LaMn₂Ge₂N [Cmmm, orthorhombic] by LDA → magnetic moment per atom 0.0 Bohr magnetons per atom